Simulation summary

- GaBiO4 (P3121), +3% biaxial strain in the (0001) plane: DFT (PBEsol) calculated band-gap energy 1.0 eV
- C1 Hf1 N1 Ti1 (R3m, rhombohedral), under +0.75% shear between [1-100] and [0001]: DFT-LDA calculated band-gap energy 0.0 eV